DFT results

## CaAg4P2 (P42/mnm)
PET-OMat-S (machine-learned potential) results
softest optical mode frequency at q = 0 (negative if unstable): 42.38 1/cm

## VTa2NbC4 (R3m)
DFT (PBEsol) results
atomic volume: 10.4 A^3/atom

## As9Se2S4 (P-1)
rev-vdW-DF2 results
E_form: -0.07 eV per atom

## WMnNi2 (I4/mmm)
DFT (PBEsol) results
bulk modulus B: 256 GPa

## MnSnS4 (P2/m), atomically thin sheet, 2 monolayers
DFT (LDA) results
magnetic moment per atom: 0.47 μB per atom

## defect chalcopyrite zinc aluminum telluride, Hg_Al (site 2 of 2), 1 in every 10 substituted
DFT (PBEsol) results
calculated widest DOS gap near the Fermi level EF: 1.496 eV
calculated occupied-unoccupied gap: 0.000 eV

## Sr2MgAu3Al4 (P-4m2), neutral v_Au (4-fold site), 30-atom cell, chemical potentials of the pure elements
hybrid DFT (HSE06) results
remark: doubtful: it includes the strain energy of another functional's geometry
ΔEf: 2.44 eV

## (100)-oriented HfZr2Ga2 surface (P4/mbm), 10.8-Å-thick slab
r2SCAN+rVV10 results
density of states within about 0.2 eV of the Fermi energy: 1.158 states/eV per atom